Simulation summary

Q: What does rMS-RPBEl give for Ga₃AlP₂Sb₂ in P3m1?
A: The DOS near EF (about ±0.2 eV) is 0.031 states/eV per atom.

Q: What does DFT (PBEsol) give for the Mg₅PdAg₄(110) surface in P4/mmm (9.2 Å thin film)?
A: The DOS near EF (about ±0.2 eV) is 0.449 states/eV per atom.